First-principles data

Within r2SCAN, an O atom (bonded to 4 Zn; 3.11 Å from the defect) at interstitial H (charge -1; as a hydroxyl; nearest metals Zn at 2.2 Å, Zn at 2.4 Å, Zn at 2.5 Å, Zn at 2.6 Å and Zn at 2.7 Å) in amorphous Ga-Zn oxide (Ga:Zn = 1:2) (remark: such values missed their lab check; a learned potential made the glass; metals trap two of the electrons, and in HSE06 such forms are almost never as stable as charge +1; includes a lasting rearrangement of the glass) is found to have a ¹⁷O quadrupole coupling C_Q (eQV_zz/h) of -1.43 MHz and a quadrupolar asymmetry of 0.31.

An O atom (bonded to 2 In and 1 Ga; 2.98 Å from the defect) at interstitial H (charge -1; as H on metal; nearest metals In at 1.9 Å, In at 2.3 Å, Ga at 3.0 Å, Ga at 3.1 Å and In at 3.2 Å) in amorphous In-Ga oxide (In:Ga = 2:1) was studied in HSE06 on r²SCAN geometries (remark: such values missed their lab check; a learned potential made the glass; usually not the lowest form at this charge; the sign means little, as η is near 1), where its ¹⁷O quadrupole coupling C_Q (eQV_zz/h) equals 5.44 MHz.

An O atom (bonded to 3 Ga at 1.85 to 1.91 Å) in amorphous Ga<sub>2</sub>O<sub>3</sub> (quenched structure 8, no defects) was studied in LAK on r²SCAN geometries (remark: such values missed their lab check; a learned potential made the glass), where its ¹⁷O quadrupole coupling C_Q (eQV_zz/h) equals 4.40 MHz.

Within r2SCAN, an O atom (bonded to 3 In and 1 Zn; 3.22 Å from the defect) at an O vacancy with one H 2.3 Å away (charge -1; as H on metal; the missing O was bonded to 1 In and 3 Zn; the metals nearest to the vacant site are In at 1.5 Å, Zn at 1.7 Å, Zn at 1.9 Å, Zn at 2.4 Å and Zn at 3.4 Å) in amorphous InZnO_x (In/Zn = 1/1) (remark: such values missed their lab check; a learned potential made the glass; it may ionize in a larger cell; metals trap two of the electrons, and in HSE06 such forms are almost never as stable as charge +1) is found to have a ¹⁷O quadrupole coupling C_Q (eQV_zz/h) of 2.76 MHz and a quadrupolar asymmetry of 0.28.

Within LAK on r²SCAN geometries, an O atom (bonded to 1 In and 2 Ga; 3.69 Å from the defect) at an O vacancy with one H 4.8 Å away (charge -1; as H on metal; the missing O was bonded to 1 In and 2 Zn; the metals nearest to the vacant site are In at 1.4 Å, Zn at 2.0 Å, Zn at 2.5 Å, Zn at 3.1 Å and Zn at 3.3 Å) in In-Ga-Zn oxide (amorphous, 1:1:2 metal atomic ratio) (remark: such values missed their lab check; a learned potential made the glass; metals trap two of the electrons, and in HSE06 such forms are almost never as stable as charge +1) is found to have a ¹⁷O quadrupole coupling C_Q (eQV_zz/h) of 4.71 MHz.

An O atom (bonded to 4 Ga at 1.87 to 2.22 Å) in amorphous InGaO_x (In/Ga = 1/2) (quenched structure 7, no defects) was studied in r²SCAN with semicore states (remark: such values missed their lab check; a learned potential made the glass), where its ¹⁷O quadrupole coupling C_Q (eQV_zz/h) equals 2.60 MHz.

An O atom (bonded to 1 In and 2 Ga; 3.09 Å from the defect) at an O vacancy with one H 2.9 Å away (charge -1; as H on metal; the missing O was bonded to 4 Ga; the metals nearest to the vacant site are Ga at 1.4 Å, Ga at 1.5 Å, Ga at 2.4 Å, Ga at 3.5 Å and Ga at 3.8 Å) in amorphous InGaO_x (In/Ga = 1/5) was studied in r2SCAN (remark: such values missed their lab check; a learned potential made the glass; metals trap two of the electrons, and in HSE06 such forms are almost never as stable as charge +1), where its ¹⁷O quadrupole coupling C_Q (eQV_zz/h) equals 6.33 MHz and its quadrupolar asymmetry equals 0.26.

An O atom (bonded to 4 In; 2.51 Å from the defect) at interstitial H (charge -1; as H on metal; nearest metals In at 1.8 Å, In at 1.9 Å, In at 3.0 Å, In at 3.1 Å and In at 3.1 Å) in amorphous In-Ga oxide (In:Ga = 3:1) was studied in r2SCAN (remark: such values missed their lab check; a learned potential made the glass; usually not the lowest form at this charge), where its ¹⁷O quadrupole coupling C_Q (eQV_zz/h) equals 1.96 MHz and its quadrupolar asymmetry equals 0.39.

Within HSE06 on r²SCAN geometries, an O atom (bonded to 2 In and 1 Zn; to 2 In and 2 Zn without the defect; 1.97 Å from the defect) at an O vacancy (charge +2; the missing O was bonded to 3 In and 1 Zn; nearest metals Zn at 2.4 Å, In at 2.4 Å, In at 2.5 Å, In at 2.7 Å and In at 2.9 Å) in In-Ga-Zn oxide (amorphous, 1:3:6 metal atomic ratio) (remark: such values missed their lab check; a learned potential made the glass; includes a lasting rearrangement of the glass) is found to have a ¹⁷O quadrupole coupling C_Q (eQV_zz/h) of 3.96 MHz.

Within HSE06 on r²SCAN geometries, an O atom (bonded to 4 Zn; 2.98 Å from the defect) at an O vacancy holding one H (charge +1; as H on metal; the missing O was bonded to 1 Ga and 3 Zn; nearest metals Ga at 1.9 Å, Zn at 2.1 Å, Zn at 2.7 Å, Ga at 2.8 Å and Zn at 3.1 Å) in amorphous Ga-Zn oxide (Ga:Zn = 1:1) (remark: such values missed their lab check; a learned potential made the glass) is found to have a ¹⁷O quadrupole coupling C_Q (eQV_zz/h) of 2.57 MHz.

Within LAK on r²SCAN geometries, an O atom (neighbours Zn at 1.86 Å (which has 2 O), Zn at 2.01 Å (4 O), Zn at 2.01 Å (4 O), In at 2.15 Å (5 O); 3.23 Å from the defect) at interstitial H (charge -1; as H on metal; nearest metals Zn at 1.7 Å, Zn at 1.7 Å, Zn at 1.9 Å, Zn at 3.1 Å and Zn at 3.2 Å) in amorphous InZnO_x (In/Zn = 1/5) (remark: such values missed their lab check; a learned potential made the glass; usually not the lowest form at this charge) is found to have a ¹⁷O quadrupole coupling C_Q (eQV_zz/h) of -2.84 MHz and a quadrupolar asymmetry of 0.43.

Within r²SCAN with semicore states, an O atom (bonded to 1 In, 1 Ga and 1 Zn at 1.82 to 2.20 Å) in InGaZnO<sub>4</sub> quenched into the amorphous state at 3 K ps⁻¹ (quenched structure 6, no defects) (remark: such values missed their lab check; a learned potential made the glass) is found to have a ¹⁷O quadrupole coupling C_Q (eQV_zz/h) of -2.67 MHz.

An O atom (bonded to 2 In and 2 Ga; 2.70 Å from the defect) at an O vacancy holding two H (charge 0; as two H on metals; the missing O was bonded to 4 In; nearest metals In at 2.1 Å, In at 2.2 Å, In at 2.3 Å, In at 2.4 Å and Ga at 3.2 Å) in amorphous In-Ga-Zn oxide (In:Ga:Zn = 4:1:1) was studied in r2SCAN (remark: such values missed their lab check; a learned potential made the glass), where its ¹⁷O quadrupole coupling C_Q (eQV_zz/h) equals 4.11 MHz and its quadrupolar asymmetry equals 0.53.

An O atom (bonded to 3 In and 1 Zn; 3.37 Å from the defect) at an O vacancy holding two H (charge 0; as two H on metals; the missing O was bonded to 1 In and 2 Ga; nearest metals In at 1.9 Å, Ga at 2.0 Å, Ga at 2.5 Å, Ga at 3.2 Å and Ga at 3.6 Å) in In-Ga-Zn oxide (amorphous, 2:3:1 metal atomic ratio) was studied in LAK on r²SCAN geometries (remark: such values missed their lab check; a learned potential made the glass; includes a lasting rearrangement of the glass), where its ¹⁷O quadrupole coupling C_Q (eQV_zz/h) equals 2.61 MHz.

Within LAK on r²SCAN geometries, an O atom (bonded to 4 Zn at 1.93 to 2.03 Å) in amorphous InZnO_x (In/Zn = 1/2) (quenched structure 7, no defects) (remark: such values missed their lab check; a learned potential made the glass) is found to have a ¹⁷O quadrupole coupling C_Q (eQV_zz/h) of -2.56 MHz.

An O atom (bonded to 2 In and 1 Zn; 3.99 Å from the defect) at interstitial H (charge -1; as H on metal; nearest metals Zn at 1.6 Å, Zn at 2.4 Å, Zn at 2.4 Å, Zn at 2.7 Å and Zn at 3.2 Å) in amorphous In-Zn oxide (In:Zn = 1:3) was studied in r2SCAN (remark: such values missed their lab check; a learned potential made the glass; usually not the lowest form at this charge; includes a lasting rearrangement of the glass), where its ¹⁷O quadrupole coupling C_Q (eQV_zz/h) equals 4.81 MHz and its quadrupolar asymmetry equals 0.14.

Within LAK on r²SCAN geometries, an O atom (bonded to 3 Ga; 2.27 Å from the defect) at interstitial H (charge +1; as a hydroxyl; nearest metals Ga at 2.4 Å, Ga at 2.4 Å, Ga at 2.8 Å, Zn at 3.0 Å and Ga at 3.1 Å) in In-Ga-Zn oxide (amorphous, 1:4:1 metal atomic ratio) (remark: such values missed their lab check; a learned potential made the glass) is found to have a ¹⁷O quadrupole coupling C_Q (eQV_zz/h) of 4.67 MHz.

Within HSE06 on r²SCAN geometries, an O atom (bonded to 2 In and 1 Ga; 3.15 Å from the defect) at interstitial H (charge -1; as H on metal; nearest metals Zn at 1.7 Å, In at 1.8 Å, In at 2.6 Å, In at 3.3 Å and Ga at 3.7 Å) in In-Ga-Zn oxide (amorphous, 3:2:1 metal atomic ratio) (remark: such values missed their lab check; a learned potential made the glass; usually not the lowest form at this charge) is found to have a ¹⁷O quadrupole coupling C_Q (eQV_zz/h) of 6.10 MHz.

Within LAK on r²SCAN geometries, an O atom (bonded to 2 In, 1 Ga and 1 Zn at 2.07 to 2.20 Å) in amorphous In-Ga-Zn oxide (In:Ga:Zn = 1:2:1) (defect-free, quenched sample 8) (remark: such values missed their lab check; a learned potential made the glass) is found to have a ¹⁷O quadrupole coupling C_Q (eQV_zz/h) of 2.09 MHz.

Within LAK on r²SCAN geometries, an O atom (bonded to 3 In at 2.12 to 2.22 Å) in amorphous InZnO_x (In/Zn = 5/1) (quenched structure 6, no defects) (remark: such values missed their lab check; a learned potential made the glass) is found to have a ¹⁷O quadrupole coupling C_Q (eQV_zz/h) of -1.82 MHz.

Within LAK on r²SCAN geometries, an O atom (bonded to 1 In and 2 Ga; 2.89 Å from the defect) at an O vacancy (charge +2; the missing O was bonded to 1 In and 2 Ga; nearest metals Ga at 1.9 Å, Ga at 2.1 Å, In at 2.4 Å, In at 3.4 Å and In at 3.6 Å) in amorphous InGaO_x (In/Ga = 1/1) (remark: such values missed their lab check; a learned potential made the glass) is found to have a ¹⁷O quadrupole coupling C_Q (eQV_zz/h) of 4.77 MHz.

An O atom (neighbours Ga at 1.84 Å (which has 4 O), Zn at 1.94 Å (4 O), Zn at 2.20 Å (5 O), Zn at 2.40 Å (5 O); 3.26 Å from the defect) at an O vacancy (charge +2; the missing O was bonded to 2 In and 2 Zn; nearest metals Zn at 2.4 Å, In at 2.6 Å, Zn at 2.6 Å, In at 2.7 Å and In at 3.3 Å) in In-Ga-Zn oxide (amorphous, 5:1:3 metal atomic ratio) was studied in r2SCAN (remark: such values missed their lab check; a learned potential made the glass; includes a lasting rearrangement of the glass), where its ¹⁷O quadrupole coupling C_Q (eQV_zz/h) equals 3.07 MHz and its quadrupolar asymmetry equals 0.68.

An O atom (bonded to 1 In and 2 Ga; 3.37 Å from the defect) at interstitial H (charge +1; as a hydroxyl; nearest metals In at 2.5 Å, Ga at 2.6 Å, Zn at 2.6 Å, In at 2.6 Å and In at 2.7 Å) in In-Ga-Zn oxide (amorphous, 3:1:1 metal atomic ratio) was studied in HSE06 on r²SCAN geometries (remark: such values missed their lab check; a learned potential made the glass), where its ¹⁷O quadrupole coupling C_Q (eQV_zz/h) equals 5.27 MHz.

An O atom (bonded to 2 In and 2 Zn at 1.93 to 2.22 Å) in In-Ga-Zn oxide (amorphous, 2:1:3 metal atomic ratio) (quenched structure 3, no defects) was studied in LAK on r²SCAN geometries (remark: such values missed their lab check; a learned potential made the glass), where its ¹⁷O quadrupole coupling C_Q (eQV_zz/h) equals 1.73 MHz.

An O atom (bonded to 4 In; 3.76 Å from the defect) at an O vacancy (charge 0; the missing O was bonded to 3 In; nearest metals In at 1.9 Å, In at 2.0 Å, In at 2.5 Å, Zn at 3.0 Å and Zn at 3.1 Å) in amorphous InZnO_x (In/Zn = 2/1) was studied in LAK on r²SCAN geometries (remark: such values missed their lab check; a learned potential made the glass), where its ¹⁷O quadrupole coupling C_Q (eQV_zz/h) equals 2.55 MHz.

An O atom (bonded to 2 Ga and 1 Zn; 3.15 Å from the defect) at an O vacancy holding one H (charge +1; as H on metal; the missing O was bonded to 3 Ga; nearest metals Ga at 1.7 Å, Ga at 2.3 Å, Ga at 2.5 Å, Ga at 2.9 Å and Ga at 3.3 Å) in amorphous GaZnO_x (Ga/Zn = 5/1) was studied in HSE06 on r²SCAN geometries (remark: such values missed their lab check; a learned potential made the glass), where its ¹⁷O quadrupole coupling C_Q (eQV_zz/h) equals 5.31 MHz.

An O atom (of a hydroxyl; neighbours Ga at 1.87 Å (which has 4 O), Ga at 2.03 Å (5 O); H at 0.971 Å; 0.97 Å from the defect) at interstitial H (charge -1; as a hydroxyl; nearest metals Ga at 2.4 Å, Ga at 2.6 Å, Ga at 2.8 Å, Ga at 2.9 Å and Ga at 3.1 Å) in amorphous Ga-Zn oxide (Ga:Zn = 2:1) was studied in LAK on r²SCAN geometries (remark: such values missed their lab check; a learned potential made the glass; metals trap two of the electrons), where its ¹⁷O quadrupole coupling C_Q (eQV_zz/h) equals -6.71 MHz and its quadrupolar asymmetry equals 0.75.

Within r2SCAN, an O atom (bonded to 4 In; to 3 In without the defect; 2.98 Å from the defect) at an O vacancy holding two H (charge +2; as one H on metal and a hydroxyl; the missing O was bonded to 2 In and 1 Ga; nearest metals Ga at 1.8 Å, In at 2.0 Å, In at 2.3 Å, In at 3.2 Å and In at 3.5 Å) in In-Ga-Zn oxide (amorphous, 10:1:1 metal atomic ratio) (remark: such values missed their lab check; a learned potential made the glass) is found to have a ¹⁷O quadrupole coupling C_Q (eQV_zz/h) of -1.95 MHz and a quadrupolar asymmetry of 0.66.

Within LAK on r²SCAN geometries, an O atom (bonded to 1 In, 1 Ga and 1 Zn; to 1 In, 2 Ga and 1 Zn without the defect; 2.32 Å from the defect) at an O vacancy with one H 2.2 Å away (charge -1; as H on metal; the missing O was bonded to 1 In and 2 Ga; the metals nearest to the vacant site are Ga at 1.0 Å, Ga at 1.8 Å, In at 2.7 Å, In at 3.0 Å and Zn at 3.4 Å) in In-Ga-Zn oxide (amorphous, 2:1:1 metal atomic ratio) (remark: such values missed their lab check; a learned potential made the glass; metals trap two of the electrons, and in HSE06 such forms are almost never as stable as charge +1) is found to have a ¹⁷O quadrupole coupling C_Q (eQV_zz/h) of 3.20 MHz.

An O atom (bonded to 3 In; 3.56 Å from the defect) at an O vacancy with one H 2.5 Å away (charge -1; as H on metal; the missing O was bonded to 3 In; the metals nearest to the vacant site are In at 1.7 Å, In at 2.0 Å, In at 2.5 Å, In at 3.3 Å and In at 4.0 Å) in amorphous In<sub>2</sub>O<sub>3</sub> was studied in LAK on r²SCAN geometries (remark: such values missed their lab check; a learned potential made the glass; it may ionize in a larger cell; metals trap two of the electrons, and in HSE06 such forms are almost never as stable as charge +1), where its ¹⁷O quadrupole coupling C_Q (eQV_zz/h) equals 4.79 MHz.

Within r2SCAN, an O atom (neighbours Ga at 1.89 Å (which has 4 O), Zn at 1.92 Å (3 O), Zn at 2.06 Å (4 O), Zn at 2.29 Å (4 O); 2.72 Å from the defect) at an O vacancy (charge +2; the missing O was bonded to 1 Ga and 3 Zn; nearest metals Zn at 2.0 Å, Zn at 2.4 Å, Zn at 2.6 Å, Ga at 2.6 Å and Zn at 3.0 Å) in amorphous GaZnO_x (Ga/Zn = 1/5) (remark: such values missed their lab check; a learned potential made the glass) is found to have a ¹⁷O quadrupole coupling C_Q (eQV_zz/h) of 3.05 MHz and a quadrupolar asymmetry of 0.61.